Simulation summary

[r²SCAN] Zr2NiGa3 (space group P2/m): E_f = -0.6 eV/atom
[r2SCANh] Ag16InGa7Al8S32 (space group I-4): E_f = -0.8 eV/atom
[HSE06+D3] CdGa4P4S (space group Cm): E_f = -0.5 eV/atom
[r2SCAN+U] NaV2O4 (space group Pmmn): E_f = -2.4 eV/atom
[r²SCAN] aluminum trifluoride (space group Pm-3m): E_f = -3.9 eV/atom; vs measured: AlF3 (hexagonal, R-3c): formation enthalpy = -1504.1 kJ/mol (298 K)
[r2SCAN+rVV10] LaInO (space group P4/nmm): E_f = -2.2 eV/atom
[r²SCAN] CsCdAuS2 (space group Cmme): E_f = -0.9 eV/atom
[r²SCAN] Ba3AlO5 (space group Pnma): E_f = -2.9 eV/atom